- B2 nickel monoaluminide: r2SCAN meta-GGA calculated band gap 0.00 eV; vs measured: band gap 0 eV (CsCl structure, metallic, no gap)